Computed values

[an optimally tuned hybrid] Si-I, on the r2SCAN structure: computed band gap = 1.14 eV; vs experiment: band gap = 1.11 eV (300 K)
[HSE06] Nd2Te3 in #62 (remark: 4f levels left out): computed least direct gap = 0.40 eV; vs experiment: Nd2Te3 (Th3P4 type, I-43d): band gap = 0.6 eV
[PBE0] double perovskite Cs2NaFeCl6 (remark: the highest of several): LO phonon at Γ = 293 cm⁻¹
[r2SCAN+D4] LuCo3 in #166: formation energy = -0.15 eV per atom
[vdW-DF2] alpha-Li2IrO3: elastic constant C33 = 173 GPa, elastic constant C44 = 32.6 GPa, elastic constant C66 = 57.9 GPa
[rVV10] zircon-type DyVO4: formation energy = -3.23 eV per atom
[revTPSS] MnI2 in P-3m1 (remark: it relaxed far from the starting structure): lattice constant a = 4.116 Å, lattice constant c = 8.662 Å; vs experiment: a = 4.16, c = 6.82 Å (CdI2 type)
[PBE+D3] rock-salt CaO in Fm-3m: formation energy = -3.10 eV per atom; vs experiment: formation enthalpy = -635.09 kJ/mol